## Co6PtPd (P4/mmm)
LDA results
electronic DOS in a window of about ±0.2 eV centered on the Fermi energy: 1.224 states/eV per atom
degree of spin polarisation around EF: -64.48 %
maximum atom-resolved spin moment: 1.727 μ_B

## niobium molybdenum nitride (NbMoN2) (No. 164), under uniaxial strain of -3% in the [0001] direction
PBEsol results
electronic DOS in a window of about ±0.2 eV centered on the Fermi energy: 0.377 states/eV per atom
average band velocity magnitude at EF: 6.191 10⁵ m/s
elastic strain energy: 21.86 meV/atom
tension-positive uniaxial stress: -22.71 GPa

## TaSbCl (No. 156), pressurized to 2 GPa
vdW-DF-cx results
electronic DOS in a window of about ±0.2 eV centered on the Fermi energy: 0.427 states/eV per atom
average band velocity magnitude at EF: 5.393 10⁵ m/s

## Fe3Co3Pb2C2 (Pmmm)
optB86b-vdW results
electronic DOS in a window of about ±0.2 eV centered on the Fermi energy: 0.837 states/eV per atom
degree of spin polarisation around EF: -11.89 %
maximum atom-resolved spin moment: 1.115 μ_B

## Ca2ZrMnBi4 intermetallic (No. 115)
RPBE results
electronic DOS in a window of about ±0.2 eV centered on the Fermi energy: 0.619 states/eV per atom
degree of spin polarisation around EF: -48.87 %
maximum atom-resolved spin moment: 3.937 μ_B

## ordered Ge0.75Sn0.25 (No. 11), -0.8% (001) biaxial strain
r2SCAN results
electronic DOS in a window of about ±0.2 eV centered on the Fermi energy: 0.092 states/eV per atom
elastic strain energy: 1.544 meV/atom
mean in-plane stress σ∥ (positive = tensile): -1.061 GPa

## CuS (P63mc)
LDA results
electronic DOS in a window of about ±0.2 eV centered on the Fermi energy: 0.737 states/eV per atom

## fcc Cu, pressurized to 4 GPa
PBEsol results
electronic DOS in a window of about ±0.2 eV centered on the Fermi energy: 0.292 states/eV per atom
average band velocity magnitude at EF: 11.05 10⁵ m/s
melting point: 1575 K
experiment: Cu (ccp, Fm-3m) at ambient pressure: melting point = 1083 °C, or 1356 K

## niobium telluride (NbTe2), 2D form, at the lattice parameters of MoTe2
PBEsol results
electronic DOS in a window of about ±0.2 eV centered on the Fermi energy: 1.227 states/eV per atom

## AgCuAl2 intermetallic (No. 25)
LDA (VWN) results
electronic DOS in a window of about ±0.2 eV centered on the Fermi energy: 0.248 states/eV per atom
average band velocity magnitude at EF: 8.396 10⁵ m/s

## CuBiOTe (P4/nmm), +1.5% uniaxial strain along [001]
PBE results
remark: doubtful
electronic DOS in a window of about ±0.2 eV centered on the Fermi energy: 0.107 states/eV per atom

## Zn3GeTe (No. 47)
SCAN results
electronic DOS in a window of about ±0.2 eV centered on the Fermi energy: 0.292 states/eV per atom

## C15 YIr2 (No. 227)
PBE results
electronic DOS in a window of about ±0.2 eV centered on the Fermi energy: 0.598 states/eV per atom

## NbMoS4, sheet, -1% biaxial strain in its plane
LDA results
electronic DOS in a window of about ±0.2 eV centered on the Fermi energy: 0.525 states/eV per atom
elastic strain energy: 3.616 meV/atom
average in-plane stress σ2D (+ tensile, − compressive): -1.602 N/m

## thallium titanium fluoride (Tl3TiF6) (No. 225)
PBE results
electronic DOS in a window of about ±0.2 eV centered on the Fermi energy: 0.756 states/eV per atom
degree of spin polarisation around EF: 78.07 %
maximum atom-resolved spin moment: 0.483 μ_B

## TiRu intermetallic (No. 221), at the lattice parameters of TiCo
BLYP results
electronic DOS in a window of about ±0.2 eV centered on the Fermi energy: 0.281 states/eV per atom
average band velocity magnitude at EF: 7.019 10⁵ m/s

## indium oxide (In2O) (No. 224)
WC results
electronic DOS in a window of about ±0.2 eV centered on the Fermi energy: 0.511 states/eV per atom

## Pd2GeSi (Pmn21), +1.5% uniaxial strain along [001]
r2SCAN results
electronic DOS in a window of about ±0.2 eV centered on the Fermi energy: 0.251 states/eV per atom

## bismuth iron sulfide (BiFeS3) (No. 160)
PBEsol results
electronic DOS in a window of about ±0.2 eV centered on the Fermi energy: 0.724 states/eV per atom
degree of spin polarisation around EF: -54.99 %
maximum atom-resolved spin moment: 2.266 μ_B

## MgCuGe2O4 (No. 6)
PBE results
remark: doubtful
electronic DOS in a window of about ±0.2 eV centered on the Fermi energy: 0.342 states/eV per atom
maximum atom-resolved spin moment: 0.250 μ_B

## ZnSiN2 (P-6m2)
vdW-DF-cx results
electronic DOS in a window of about ±0.2 eV centered on the Fermi energy: 0.270 states/eV per atom
average band velocity magnitude at EF: 5.046 10⁵ m/s

## L11 NiCu (No. 166), -1% (0001) biaxial strain
PBEsol results
remark: doubtful
electronic DOS in a window of about ±0.2 eV centered on the Fermi energy: 0.812 states/eV per atom

## GaSbTe3, 2D form
PBE results
electronic DOS in a window of about ±0.2 eV centered on the Fermi energy: 0.377 states/eV per atom

## hafnium zirconium aluminum nitride (HfZrAlN3) (No. 156)
PBE results
electronic DOS in a window of about ±0.2 eV centered on the Fermi energy: 0.165 states/eV per atom

## yttrium iodide (YI) (No. 164)
vdW-DF-cx results
electronic DOS in a window of about ±0.2 eV centered on the Fermi energy: 1.392 states/eV per atom
average band velocity magnitude at EF: 2.089 10⁵ m/s
Hill shear modulus: 14.55 GPa
Hill-averaged Young's modulus: 37.12 GPa
elastic constant C11: 59.40 GPa
elastic constant C12: 25.27 GPa

## GeMo3C3Sn (No. 156), pressurized to 20 GPa
PBEsol results
electronic DOS in a window of about ±0.2 eV centered on the Fermi energy: 0.535 states/eV per atom

## GaPb intermetallic (No. 194)
r2SCAN results
electronic DOS in a window of about ±0.2 eV centered on the Fermi energy: 0.422 states/eV per atom
average band velocity magnitude at EF: 10.47 10⁵ m/s

## CuZr (Cm), -3% biaxial strain in the (010) plane
PBE results
electronic DOS in a window of about ±0.2 eV centered on the Fermi energy: 1.073 states/eV per atom
elastic strain energy: 17.96 meV/atom
mean in-plane stress σ∥ (positive = tensile): -5.628 GPa

## hafnium zirconium titanium nitride (HfZrTiN3) (No. 156), +1.5% (0001) biaxial strain
PW91 results
electronic DOS in a window of about ±0.2 eV centered on the Fermi energy: 0.363 states/eV per atom

## MoAl2 intermetallic (No. 123), -0.75% (001) biaxial strain
PBE results
electronic DOS in a window of about ±0.2 eV centered on the Fermi energy: 0.502 states/eV per atom
average band velocity magnitude at EF: 4.277 10⁵ m/s
elastic strain energy: 1.360 meV/atom
mean in-plane stress σ∥ (positive = tensile): -1.476 GPa

## Ga4AsSb2P (No. 6), at the lattice parameters of In4AsSb2P
PBEsol results
remark: doubtful
electronic DOS in a window of about ±0.2 eV centered on the Fermi energy: 0.079 states/eV per atom

## vanadium hydride (V2H) (No. 21)
PBE+U results
electronic DOS in a window of about ±0.2 eV centered on the Fermi energy: 0.677 states/eV per atom
average band velocity magnitude at EF: 3.330 10⁵ m/s